Sb4STe5 (#12), ultrathin sheet, 1-layer / rSCAN (remark: doubtful: it includes the strain energy of another functional's geometry) / enthalpy of formation -0.12 eV per atom
Li2MgIn (#225) / r2SCAN+SOC (remark: doubtful: it includes the strain energy of another functional's geometry) / enthalpy of formation -0.27 eV per atom